| Formula | Symmetry | Method | Result |
|---|---|---|---|
| AgGaTeSe | I212121 | r2SCAN+rVV10 | cell volume per atom 27.3 A^3/atom |
| Au2BaO4 | #88 | DFT (r2SCAN) | D_calc 9.19 g/cc; energy above the convex hull of competing phases -227 meV per atom; cohesive energy of the solid 4.11 eV per atom |